Calculated properties

With r²SCAN+SOC, we obtain for MgCo4Zn3 (space group P4/mmm, no. 123) an electronic DOS in a window of about ±0.2 eV centered on the Fermi energy of 0.654 states/eV per atom, a max. atomic spin moment m_s of 1.683 μ_B and a magnitude of the largest atomic orbital magnetic moment of 0.085 μ_B.
With HSE, we obtain for Nb3Si2 (space group P4/mbm, no. 127) an electronic DOS in a window of about ±0.2 eV centered on the Fermi energy of 0.548 states/eV per atom.
Calculations on WCo3 (space group P4/mmm, no. 123) with PBEsol+SOC yield an electronic DOS in a window of about ±0.2 eV centered on the Fermi energy of 1.012 states/eV per atom, a max. atomic spin moment m_s of 1.721 μ_B and a magnitude of the largest atomic orbital magnetic moment of 0.064 μ_B.
With GGA-PBEsol, we obtain for InS (space group Pm-3m) an electronic DOS in a window of about ±0.2 eV centered on the Fermi energy of 0.234 states/eV per atom and a mean magnitude of the group velocity on the Fermi surface of 11.24 10⁵ m/s.
With LDA (VWN), we obtain for Co4Cu3 (space group I4/mmm, no. 139) an electronic DOS in a window of about ±0.2 eV centered on the Fermi energy of 1.078 states/eV per atom, a spin polarization near the Fermi level of -65.26 % and a max. atomic spin moment m_s of 1.522 μ_B.
Calculations on LaPb (space group Pm-3m, no. 221) (cell parameters taken from LaIn) with HSEsol+SOC yield an electronic DOS in a window of about ±0.2 eV centered on the Fermi energy of 0.997 states/eV per atom, a mean magnitude of the group velocity on the Fermi surface of 4.398 10⁵ m/s, a C11 of 15.15 GPa, a C12 of 90.39 GPa and a C44 of -3.70 GPa.
With r²SCAN, we obtain for Cu2Ni3Sn2 (space group C2/m, no. 12) (biaxially strained by -1.5% in the (001) plane) an electronic DOS in a window of about ±0.2 eV centered on the Fermi energy of 0.518 states/eV per atom, an E(ε) − E(0) of 3.454 meV atom⁻¹ and a half-trace of the in-plane stress tensor (compression negative) of -2.386 GPa.
With r²SCAN, we obtain for TiAu4 (space group I4/m, no. 87) ([110] axis strained uniaxially by -3%) (remark: doubtful: the average over energy may be far from the value at the Fermi level itself, and can even change the other way) an electronic DOS in a window of about ±0.2 eV centered on the Fermi energy of 0.618 states/eV per atom.